Simulation summary

formula & space group & functional & remark & enthalpy of mixing ΔH$_{mix}$ from the R3m end members GaAlN$_2$ and ScAlN$_2$ [meV atom⁻¹] \\
\hline
ScGa2Al3N6 & Cm & r2SCAN & doubtful: it includes the strain energy of another functional's geometry & 12.44 \\